crystal; space group; system; method; mean transverse strain [%]
GaAlBi2; P-4m2; +1% uniaxial strain along [001]; PBE; -0.334
h-BN; P63/mmc, #194; uniaxial strain ε = +0.8% along [1-100]; rev-vdW-DF2; -0.066